First-principles data

crystal  symmetry  case  functional  remark  result
hexagonal tantalum disilicide (TaSi2)  P6222  N diffusing interstitially  DFT (r2SCAN)  not checked against measurements; a lower path may have been missed  classical (001) in-plane migration barrier (no ZPE) 0.96 eV; energy barrier to diffusion parallel to the (001) plane including zero-point vibrational energy 0.92 eV
trigonal ditantalum nitride (Ta2N)  P-31m  Ar diffusing interstitially  r2SCAN+rVV10 on rescaled r2SCAN geometries  not checked against measurements; the lowest interstitial has a host atom off its site, which may take a high barrier to reach; in the undisturbed crystal it would dissolve less, bind to vacancies more strongly and perhaps move faster; the small cell strains the saddle, raising its energy  classical (001) in-plane migration barrier (no ZPE) 0.99 eV; migration energy E_m within the (001) plane including r2SCAN ZPE 0.98 eV
tetragonal molybdenum disilicide (MoSi2)  I4/mmm  S diffusing interstitially  PBEsol on rescaled r2SCAN geometries  not checked against measurements  classical (001) in-plane migration barrier (no ZPE) 1.04 eV; migration energy E_m within the (001) plane including r2SCAN ZPE 1.03 eV
trigonal Al3Ni2  P-3m1  Cl diffusing interstitially  r2SCAN+rVV10 on rescaled r2SCAN geometries  not checked against measurements; the lowest interstitial has a host atom off its site, which may take a high barrier to reach; in the undisturbed crystal it would dissolve less, bind to vacancies much more strongly and perhaps move faster; one hop wasn't confirmed by a DFT saddle, so a barrier may be higher; reaching this path from the most stable site may cost more  classical (001) in-plane migration barrier (no ZPE) 1.10 eV; migration energy E_m within the (001) plane including r2SCAN ZPE 1.08 eV